Computed values

| Compound | System | Theory | Remark | Result |
|---|---|---|---|---|
| gaseous H | name: hydrogen atom | ωB97M-V//ωB97X-D3(BJ) | not checked against measurements | adiabatic electron affinity (AEA) 0.76 eV |
| gaseous ScCl(NCO) | name: chloro(isocyanato)scandium | ωB97M-V//ωB97X-D3(BJ) | not checked against measurements | adiabatic electron affinity (AEA) 1.67 eV |
| gaseous SeF6 | name: selenium hexafluoride | ωB97M-V//ωB97X-D3(BJ) | unsure, as CCSD(T) disagrees | adiabatic electron affinity (AEA) 3.36 eV |
| gaseous Mo(NH2)4 | name: tetraamidomolybdenum | r²SCAN-D4//ωB97X-D3(BJ) | not checked against measurements; a ground state's spin is unsure | adiabatic electron affinity (AEA) 0.03 eV; anion VDE 0.42 eV |
| gaseous SnH3(NH2) | name: amidotrihydridotin | B2GP-PLYP-D3(BJ)//ωB97X-D3(BJ) | not checked against measurements; the ion is at best metastable | adiabatic electron affinity (AEA) -0.36 eV; anion VDE 0.88 eV |
| gaseous SiHMe2Cl | name: chlorodimethylsilane | PBE0-D3(BJ)//ωB97X-D3(BJ) | this method's mean absolute error is over its lab check's limit; the ion is at best metastable | adiabatic electron affinity (AEA) -0.67 eV |
| gaseous AlMe2(NEt2) | name: (diethylamido)dimethylaluminium | r²SCAN-D4//ωB97X-D3(BJ) | not checked against measurements; the ion is at best metastable | adiabatic electron affinity (AEA) -0.06 eV; anion VDE 0.57 eV |
| gaseous Hf(NH2)(NMe2) | name: amido(dimethylamido)hafnium | B2GP-PLYP-D3(BJ)//ωB97X-D3(BJ) | not checked against measurements; more diffuse functions might bind the anion more | adiabatic electron affinity (AEA) 0.02 eV; anion VDE 0.12 eV |
| gaseous LaHEt | name: ethylhydridolanthanum | ωB97M-V//ωB97X-D3(BJ) | not checked against measurements | adiabatic electron affinity including structural rearrangement of the anion 0.66 eV |
| gaseous HfF3(AsH3) | name: (arsine)trifluorohafnium | ωB97M-V//ωB97X-D3(BJ) | not checked against measurements | EA (adiabatic, anion made up of loosely associated fragments) 1.15 eV |
| gaseous SiH2(NHMe2) | name: (dimethylamine)dihydridosilicon | ωB97M-V//ωB97X-D3(BJ) | not checked against measurements; the ion is at best metastable; a dipole-bound anion wouldn't show in this basis | EA (adiabatic, anion made up of loosely associated fragments) -0.09 eV |
| gaseous GaCl(NMe3) | name: chloro(trimethylamine)gallium | r²SCAN-D4//ωB97X-D3(BJ) | not checked against measurements; more diffuse functions might bind the anion more; the ion is at best metastable; a dipole-bound anion wouldn't show in this basis | adiabatic electron affinity (AEA) 0.05 eV |
| gaseous (CH3)2CHNHNNC(CH3)2 | - | ωB97M-V//ωB97X-D3(BJ) | not checked against measurements | adiabatic electron affinity (AEA) 0.53 eV |
| gaseous Fe(CO)2(PH3) | name: dicarbonyl(phosphine)iron | ωB97M-V//ωB97X-D3(BJ) | not checked against measurements; a ground state's spin is unsure | adiabatic electron affinity (AEA) 0.76 eV |
| gaseous CF2OH | - | ωB97M-V//ωB97X-D3(BJ) | not checked against measurements | adiabatic electron affinity (AEA) 1.40 eV |
| gaseous C3F3 | name: trifluoropropargyl radical | r²SCAN-D4//ωB97X-D3(BJ) | this method's mean absolute error is over its lab check's limit | adiabatic electron affinity (AEA) 1.83 eV |
| gaseous Li(OAc) | name: (acetato)lithium | ωB97M-V//ωB97X-D3(BJ) | not checked against measurements; more diffuse functions might bind the anion more | adiabatic electron affinity (AEA) 0.00 eV; anion VDE 0.02 eV |
| gaseous AlMe(OH)2 | name: dihydroxo(methyl)aluminium | PBE0-D3(BJ)//ωB97X-D3(BJ) | not checked against measurements; the ion is at best metastable | adiabatic electron affinity (AEA) 0.01 eV; anion VDE 0.78 eV |
| gaseous Mo(CO)(CNMe) | name: carbonyl(methyl isocyanide)molybdenum | B2GP-PLYP-D3(BJ)//ωB97X-D3(BJ) | not checked against measurements; a ground state's spin is unsure; spin-contaminated | adiabatic electron affinity (AEA) 1.12 eV |
| gaseous AlCl(hfac) | name: chloro(hexafluoroacetylacetonato)aluminium | ωB97M-V//ωB97X-D3(BJ) | not checked against measurements; a ground state's spin is unsure | adiabatic electron affinity (AEA) 1.71 eV |
| gaseous CH2SiH3 | name: silylmethyl radical | B2GP-PLYP-D3(BJ)//ωB97X-D3(BJ) | - | adiabatic electron affinity (AEA) 0.91 eV |
| gaseous Al(OMe)3 | name: trimethoxoaluminium | r²SCAN-D4//ωB97X-D3(BJ) | not checked against measurements; the ion is at best metastable | adiabatic electron affinity (AEA) 0.28 eV; anion VDE 1.31 eV |
| gaseous ZrH(NHMe)3 | name: hydridotris(methylamido)zirconium | r²SCAN-D4//ωB97X-D3(BJ) | not checked against measurements; the ion is at best metastable | adiabatic electron affinity (AEA) -0.18 eV; anion VDE 0.32 eV |
| gaseous SiClBr3 | name: tribromochlorosilane | B2GP-PLYP-D3(BJ)//ωB97X-D3(BJ) | not checked against measurements | adiabatic electron affinity (AEA) 1.10 eV; anion VDE 2.82 eV |